{"compound": "SnSiO4", "space_group": "Pc", "system": "+2% biaxial strain in the (001) plane, other dimensions held", "method": "DFT-PBEsol", "calculated band-gap energy [eV]": 2.48}
{"compound": "YHfFe₄", "space_group": "No. 216", "system": "constrained to the ScHfFe₄ lattice", "method": "DFT-PBEsol", "magnetic moment per atom [μB/atom]": 0.92}
{"compound": "GaB₃N₂P₂", "space_group": "No. 44", "system": "-0.8% equibiaxial strain in (010)", "method": "GFN1-xTB (tight binding)", "calculated minimum vertical band gap [eV]": 1.235}
{"compound": "CsGd₂Ag₃Se₅", "space_group": "No. 63", "method": "PBE+U", "magnetic moment per atom [μB/atom]": 0.00}